According to LAK ΔSCF on r²SCAN geometries, the O atom (of those within 4 Å) whose 1s level changes most at interstitial H (charge -1) in a-Ga-Zn-O (cation ratio Ga:Zn = 1:5) (remark: not checked against measurements; a learned potential made the glass; without the cell's charged background, about 0.2 eV higher per unit of positive charge; some sites include a lasting rearrangement of the glass; most sites probably have a lower form) has an O 1s ⟨ΔEb⟩ over 27 sites (zero at the mean O binding energy of the film without defects) of -0.34 eV, a ΔBE(O 1s) relative to the O mean in the defect-free film (min of 27 sites) of -1.03 eV, an O 1s binding energy minus its mean over O atoms in the defect-free film, highest of 27 sites of 0.72 eV, a mean O 1s binding-energy shift of the 7 sites coordinated by 1 Ga and 3 Zn, referenced to the mean for O in the defect-free film of 0.11 eV, a mean O 1s core-level binding-energy shift over the 6 sites bonded to 3 Zn (relative to the O mean in the defect-free film) of -0.79 eV and a mean O 1s core-level binding-energy shift over the 9 sites bonded to 4 Zn (relative to the O mean in the defect-free film) of -0.49 eV.
At the spin-polarized r²SCAN+rVV10 on geometries relaxed without spin level, a shorted capacitor of tetragonal (P4mm) PbTiO3 (001) between VN(001) electrodes (16 cation planes thick, ending in TiO2 below and PbO above, rock-salt VN strained to fit the film, abrupt single-domain model) (remark: not checked against measurements; the electrode is strained by up to 5.3%) shows an energy per unit area for upward polarization relative to downward of 0.37 J m⁻².
According to r²SCAN+rVV10//rev-vdW-DF2, SiH₂I adsorbed at Ni/Si-terminated NiSi(111) with 0.6 nm⁻² of pre-adsorbed iPr-dad (1.54 nm² cell, iPr-dad: 1,4-diisopropyl-1,4-diazabutadiene) (remark: the same calculation in rev-vdW-DF2 missed its lab check on clean surfaces; the clean surface's cell may differ in width) has a ΔE_ads relative to the clean surface (positive = weaker adsorption) of -0.08 eV.
According to ωB97M-V/SMD//B3LYP-D4 with no outer waters, the aqueous conversion of [GaI2(H2O)4]⁺ (octahedral, singlet) to [GaI2(H2O)3]⁺ (trigonal bipyramidal, singlet) (balanced by liquid water) (remark: not checked against measurements) has a standard Gibbs free energy change at 25 °C of -0.1 kJ mol⁻¹.